Simulation summary

chlorine-passivated Si(100)-2×1 surface with one chlorine atom on each dimer atom, etch step (*Si)2(*SiCl)SiCl → the surface without it + SiCl2(g) (SiCl2 leaving, with its neighbour's Cl; biaxially strained by -2%), 1.14 nm² supercell by rev-vdW-DF2//r²SCAN+rVV10 (remark: r2SCAN+rVV10 missed its lab check on desorption; for the first to leave a perfect terrace) -> ΔE<sub>r</sub> (final state: separated products) 4.48 eV
Langmuir–Hinshelwood step cyclo[C(CHCH)CHCHCHCH](a) + O(a) → cyclo[C(CHC)CHCHCHCH](a) + OH(a) over Ru(0001) by optB88-vdW//rev-vdW-DF2 (remark: not checked against measurements) -> reaction energy relative to isolated adsorbed species, without coadsorbate interactions 0.51 eV
SiF<sub>2</sub>CH<sub>3</sub>(ads) → SiFCH<sub>3</sub>(ads) + F(ads) on hexagonal MoSi<sub>2</sub>(10-11) (Si termination) by RPBE//rev-vdW-DF2 (remark: not checked against measurements) -> reaction energy relative to isolated adsorbed species, without coadsorbate interactions 0.01 eV
bare Cu(111) surface, reaction SiMe3(OMe) → SiMe3* + OMe* (SiMe3(OMe) = methoxytrimethylsilane), 0.88 nm² surface unit cell by optB88-vdW//r²SCAN+rVV10 (remark: not checked against measurements) -> reaction energy to the adsorbed products, relative to the separated reactants 0.16 eV